Calculated properties

- O solute at the Σ5(210)[001] STGB in fcc Rh, substituting for Rh 1.0 Å from the boundary plane, one solute atom per 0.81 nm²: r²SCAN (remark: this method missed its lab check; the solute relaxes over 1 Å off that site) segregation energy from an interstitial site in bulk Rh (negative if bound) -1.12 eV